DFT results

Formula	Symmetry	Case	Method	Remark	Result
wurtzite AlN	P63mc	Ca on Al's site, charge 0, spin 1/2, about Cs symmetry, nucleus: Al with 4 N at 1.88 to 1.90 Å, 3.28 Å from the atom with the most spin, mean of 2 alike	hybrid DFT (HSE06)	-	quadrupole coupling eQVzz/h of ²⁷Al 2.53 MHz; field-gradient asymmetry η 0.69; net spin on the atom (in its Voronoi cell) -0.001 electrons
alpha-Al2O3	R-3c	C on O's site next to Cl on O's site, charge 0, spin 1/2, about C1 symmetry, nucleus: Al with 5 O at 1.78 to 2.03 Å and 1 Cl at 2.28 Å, 4.86 Å from the atom with the most spin	hybrid DFT (HSE06)	the sign means little, as η is near 1	quadrupole coupling eQVzz/h of ²⁷Al 5.03 MHz; field-gradient asymmetry η 0.92